DD-PBE0 on HSE06 geometries predicts that the Hf_{Al}–Zr_{Al} complex in alpha-Al₂O₃ (space group R3̄c, rhombohedral) (charge +1, spin 1/2, about C3 symmetry, nucleus: Al with 6 O at 1.81 to 2.01 Å, 3.65 Å from the atom with the most spin, mean of 3 alike) (remark: the isotropic part lacks core polarization) has an isotropic ²⁷Al hyperfine coupling a of 2.84 MHz and an axial ²⁷Al hyperfine coupling b (A∥ = a + 2b) of 0.38 MHz. HISS gives the Se_{O} defect in ZnO (spin magnetic moments of 1 and 0 μB in charge states +1 and 0, respectively) a mass-weighted displacement ΔQ between the charge states (+1/0) of 2.51 amu^½ Å and a largest displacement of an atom between the charge states (+1/0) of 0.21 Å. HSE06 predicts that nitrogen on the oxygen site near the interface of a-HfO₂ on a-InGa₃Zn₂O₈ (within a-HfO₂, 5.5 Å beyond interface 1, first shell of 4 Hf) (remark: one site in one model) has a net spin moment (charge state +5) of 0.00 μB, a length of the N atom's shortest bond, to O (charge state +5) of 1.208 Å and an intrinsic atomic orbital (IAO) charge of the N atom (charge state +5) of 0.33 e. DD-PBE0 on HSE06 geometries predicts that the S_{O}–Zr_{Si} complex in alpha-quartz SiO₂ (charge -1, spin 1/2, about C1 symmetry, nucleus: Zr with 3 O at 1.97 to 2.00 Å and 1 S at 2.47 Å, part of the defect and with the most spin) (remark: hardly checked against measurements for such a metal; much of the isotropic part may be the PAW potential's error; the isotropic part is numerically unsure by about 3 MHz; the orbital term is left out, and may be large; the isotropic part lacks core polarization) has an isotropic ⁹¹Zr hyperfine coupling a of -155 MHz. r²SCAN gives phosphorus substituting for copper at the coincidence interface between Al-terminated θ-CuAl₂(001) and N-terminated WC-type TaN(0001) (area per solute 1.08 nm², supercell with 3:15 surface cells, rotation angle 15°, in-plane strains in TaN of 0.1% and -3.7%) (remark: not checked against measurements; an idealized interface, with no sites tried inside the TaN) a segregation energy from a substitutional site in bulk CuAl2 (negative if bound) (most stable site) of -1.00 eV. r²SCAN predicts that an In atom (bonded to 6 O; 3.72 Å from the defect) at an O vacancy (charge +2; the missing O was bonded to 3 In; nearest metals In at 2.3 Å, In at 2.5 Å, In at 2.8 Å, In at 3.2 Å and In at 3.2 Å) in amorphous In-Zn-O with In:Zn = 5:1 (remark: not checked against measurements; a learned potential made the glass; without the cell's charged background, about 0.2 eV higher per unit of positive charge; with the core hole its sign may differ) has an initial-state In 1s binding-energy shift (relative to its element's mean in the defect-free film) of 0.02 eV and an initial-state In 1s binding-energy shift (relative to the same atom without the defect) of 0.28 eV. ωB97M-V/SMD//B3LYP-D4 gives the aqueous cleavage of the Si-N bond of SiF3-NHSi(NH2)3 (a cluster model of silicon nitride) by H3PO4 (3 further explicit waters, etchant at 1 mol/L, associative path) (remark: this method missed its lab check) a Gibbs energy of the product complex relative to the separated reactants (25 °C) of -56.8 kJ/mol. rev-vdW-DF2 gives N₂H₄ on CO-precovered Mo(110) (7.1 CO/nm²) (surface cell area 1.12 nm²) (remark: this method missed its lab check on clean surfaces) an adsorption energy (negative if bound) of -2.30 eV and a change in adsorption energy from the clean surface (positive if weaker) of -0.56 eV. r²SCAN gives an In atom (bonded to 5 O and 1 H; to 6 O without the defect; 2.23 Å from the defect) at an O vacancy with one H 2.1 Å away (charge -1; as H on metal; the missing O was bonded to 1 In and 2 Ga; the metals nearest to the vacant site are Ga at 1.6 Å, Ga at 1.6 Å, In at 2.3 Å, Ga at 3.5 Å and Ga at 3.8 Å) in amorphous In-Ga-Zn oxide (In:Ga:Zn = 2:3:1) (remark: such values missed their lab check, which had only other elements; a learned potential made the glass; metals trap two of the electrons, and in HSE06 such forms are almost never as stable as charge +1) a quadrupole coupling C_Q of ¹¹⁵In of 151 MHz and a field-gradient asymmetry η of 0.50. r²SCAN predicts that an extra Na atom in amorphous TiB2 (relaxed from the largest voids, mean over sites) (remark: this method missed its lab check; a learned potential made the glass; the glass settled further at some sites; single hops understate the barrier to diffusion) has a barrier of the easiest single hop of 3.91 eV. BEEF-vdW on rev-vdW-DF2 geometries gives an ordered monolayer of the thiol C11H25NS (R-SH → RS* + ½ H2, R = 11-aminoundecyl) on bare Pt(111) surface (remark: not checked against measurements; a small difference, which magnifies errors) a reaction energy per added molecule (on going from 3.75 to 4.28 per nm², negative if favourable) of -0.9 eV and a reaction energy per added molecule (on going from 4.28 to 5.00 per nm², negative if favourable) of -0.5 eV. HISS gives a near-interface V_O at Si(001)/SiO₂, interface model 3 (0.9 Å into the Si from interface 1, total charge 0, reaction: Si-Si + H2 → Si-H + H-Si) (remark: one path at one site in one model; not checked against measurements) a forward barrier of 1.57 eV, a reverse barrier of 2.32 eV and a reaction energy (final less initial state) of -0.75 eV. DD-RSH-CAM predicts that the Ptᵢ defect in rhombohedral BaTiO₃ (remark: a lower state may be missing; this method missed its lab check on levels) has a zero phonon line (electron capture at charge +3) of 3.82 eV, a relaxation energy (electron capture at charge +3) of 0.97 eV, a mean phonon energy (electron capture at charge +3) of 74 meV, a lower bound on the Huang Rhys factor (electron capture at charge +3) of 13.1, a classical barrier to nonradiative capture (electron capture at charge +3) of 2.08 eV and an emission peak if radiative (electron capture at charge +3) of 2.85 eV. rev-vdW-DF2 gives the band of the symmetric N-H stretch of weakly hydrogen-bonded NH2 bonded to Hf and Si (one mode per cell) at the reacting site before the step N-Hf(NH2)(NEtMe)2* + NH3 → N-Hf(NH2)2(NEtMe)* + HNEtMe (earlier: Hf(NEtMe)4 binds at N-H and loses NEtMe as HNEtMe, then NH3 replaces the grafted group's NEtMe with NH2, releasing HNEtMe) on β-Si₃N₄(0001) (NH₂: 6.0 nm⁻², NH: 6.0 nm⁻²) (cell area 1.5 nm²) a mean length of the stretching bonds of 1.027 Å. rev-vdW-DF2//r²SCAN+rVV10 gives the removal of one surface atom as Rh(g) on initially bare Rh(100), after adsorbing 3.5 Cl per nm² (1.15 nm² cell) (remark: not checked against measurements; an upper bound) a removal energy (at the easiest site found, with any ligands taken from the surface) of 6.52 eV. r²SCAN + a Boltzmann size-effect model gives orthorhombic Pd₂In (space group Pnma, orthorhombic) ((010)-oriented single crystal, current direction [100], completely diffuse boundary scattering at the surfaces) (remark: not checked against measurements; its bulk resistivity comes from a calculation that missed its lab check) a square-wire resistivity at 295 K (5 nm wide) of 85.6 μΩ cm, a square-wire resistivity at 295 K (10 nm wide) of 54.4 μΩ cm and a square-wire resistivity at 295 K (20 nm wide) of 38.4 μΩ cm.